DFT results

tetragonal BInSb2 (P-4m2)
functional: PBE
volume: 26 Å³ per atom

tetragonal ordered Al0.5Ga0.5P (P-4m2), 1 + 1 superlattice
functional: MACE-MPA-0+D3(BJ) (machine-learned potential)
G_Hill: 42.23 GPa
E_Hill: 110.0 GPa
polycrystalline Poisson's ratio ν (Hill average): 0.303
empirical-model Hv: 6.377 GPa
longitudinal acoustic velocity (polycrystalline average): 6.771 km s⁻¹
speed of sound (shear waves, polycrystal): 3.601 km s⁻¹

Ta4MoWCo2 (P4/mmm), 1 + 1 superlattice
functional: revPBE
average DOS within approximately ±0.4 eV of the Fermi level: 0.661 states/eV per atom
spin polarization near the Fermi level: 30.02 %
maximum local spin moment: 1.109 Bohr magnetons

CaH2 (Fm-3m)
functional: PBE
G_Hill: 32.17 GPa
E_Hill: 77.24 GPa
elastic stiffness constant C11: 92.82 GPa
elastic stiffness constant C12: 18.09 GPa
elastic stiffness constant C44: 29.10 GPa
polycrystalline Poisson's ratio ν (Hill average): 0.201

rhombohedral Co2CrSb2Ti (R3m)
functional: LDA
remark: doubtful: it includes the strain energy of another functional's geometry
E_form: -0.3 eV per atom

YBiO2Cl2 (P21/m), 2 + 2 superlattice
functional: LDA
average distance between Y and its 4 nearest neighbours: 2.251 Å
average distance between Bi and its 4 nearest neighbours: 2.250 Å

orthorhombic InN3Sc2 (Immm)
functional: PBE
volume: 12 Å³ per atom

platinum(IV) selenide, isolated sheet, two layers, turned 180°, Se over a deeper Se
functional: PBE+D3(BJ)
remark: doubtful
VBM depth below vacuum: 4.9 eV

WSeTe, sheet, two layers, turned 180°, Te over W
functional: HSE06
remark: doubtful
electron affinity: 4.4 eV

rhombohedral CHfNNb (R3m)
functional: r2SCAN
remark: doubtful: it includes the strain energy of another functional's geometry
E_form: -1.3 eV per atom

tetragonal IrPd (P4/mmm), 1 + 1 superlattice
functional: PBE
average DOS within approximately ±0.4 eV of the Fermi level: 1.287 states/eV per atom

platinic oxide, isolated sheet, two layers, parallel, O over a deeper O
functional: HSE06@PBE
calculated lowest direct bandgap: 3.550 eV

SSeW, isolated sheet, two layers, turned 180°, S over Se
functional: HSE06@PBE
remark: doubtful
electron affinity: 3.0 eV

hexagonal Ag3Au3InSn (P-6m2), 1 + 1 superlattice
functional: PBEsol
E_form: -0.1 eV per atom

rhombohedral AlGaSe2Te2Tl2 (R3m), 1 + 1 superlattice
functional: LDA
volume: 29 Å³ per atom

tetragonal Al2CoNi (P4/mmm)
functional: PET-OMat-S (machine-learned potential)
E_form: -0.6 eV per atom